Computed values

When FeAl2CrO6 in Pc is calculated with r2SCAN+U, the magnetic moment per atom is 0.0 μB per atom.

When thallium tin triiodide in Cmcm is calculated with r2SCAN+rVV10, the magnetic moment per atom is 0.0 μB per atom.

When CoB2O4 in P21/c is calculated with r2SCAN+U, the magnetic moment per atom is 0.0 μB per atom.

When LiTlHgSe2 in P42/mmc is calculated with r2SCAN+rVV10, the magnetic moment per atom is 0.0 μB per atom.

We ran r²SCAN on VCrFeSb3 in R3c and found that its magnetic moment per atom is 0.0 μB per atom.

We ran r2SCAN+rVV10 on Sc7NI12 in R-3 and found that its magnetic moment per atom is 0.0 μB per atom.

When V2SCl2 in R3m is calculated with HSE06, the magnetic moment per atom is 0.0 μB per atom.

When NaBeP in P63/mmc is calculated with r2SCANh, the magnetic moment per atom is 0.0 μB per atom.

We ran GGA-PBE on TaOsIrZn in F-43m and found that its magnetic moment per atom is 0.0 μB per atom.

When LaRh2In3 in P6/mmm is calculated with r²SCAN, the magnetic moment per atom is 0.0 μB per atom.

We ran r2SCAN+rVV10 on YHBr2 in P63/mmc and found that its magnetic moment per atom is 0.0 μB per atom.

We ran r²SCAN on GAB in R32 and found that its magnetic moment per atom is 0.3 μB per atom.

We ran r2SCAN+rVV10 on RbMnSb in P4/nmm and found that its magnetic moment per atom is 0.0 μB per atom.

When MgAl3 in Pm-3m is calculated with r²SCAN, the magnetic moment per atom is 0.0 μB per atom.

When Ti2Co2Sn in P4/mbm is calculated with r²SCAN (remark: the magnetic order is undecided), the magnetic moment per atom is 0.1 μB per atom.

When TlSe-type InGaTe2 in I4/mcm is calculated with r2SCAN+rVV10, the magnetic moment per atom is 0.0 μB per atom.

We ran r²SCAN on Na5EuO4 in P-42m (remark: the magnetic order is undecided) and found that its magnetic moment per atom is 0.6 μB per atom.

When lithium arsenide in Fm-3m is calculated with r²SCAN, the magnetic moment per atom is 0.0 μB per atom.

We ran r²SCAN on Y4Cu3Al5 in C2/m and found that its magnetic moment per atom is 0.0 μB per atom.

When Rb2CaMnF6 in Fm-3m is calculated with r²SCAN, the magnetic moment per atom is 0.5 μB per atom.

When Rb2CeI6 in P-3m1 is calculated with r2SCAN+rVV10, the magnetic moment per atom is 0.0 μB per atom.

When Pd12Te5 in I4/m is calculated with r²SCAN, the magnetic moment per atom is 0.0 μB per atom.

We ran r²SCAN on CsCl-type hafnium mononitride in Pm-3m and found that its magnetic moment per atom is 0.1 μB per atom.

We ran HSE06 on LuGeTaO6 in P312 and found that its magnetic moment per atom is 0.0 μB per atom.

When Ca5Pd9Tl2B2 in P-6m2 is calculated with r²SCAN, the magnetic moment per atom is 0.0 μB per atom.

We ran GGA-PBEsol on ThPtP in P-6m2 and found that its magnetic moment per atom is 0.0 μB per atom.

When Li2SrGe2 in I4/mmm is calculated with r²SCAN, the magnetic moment per atom is 0.0 μB per atom.

When thallium(I) perrhenate in I4_1/a is calculated with GGA-PBE, the magnetic moment per atom is 0.0 μB per atom.

We ran r²SCAN on Li8CoO6 in P6_3cm and found that its magnetic moment per atom is 0.3 μB per atom.

We ran r2SCAN+rVV10 on K2OsBr4F2 in I4/mmm and found that its magnetic moment per atom is 0.0 μB per atom.

When Ti2Ni2GeSi in Pmc2_1 is calculated with r²SCAN, the magnetic moment per atom is 0.0 μB per atom.

When Ca3MnAsF5 in P4/nmm is calculated with r2SCAN+U, the magnetic moment per atom is 0.0 μB per atom.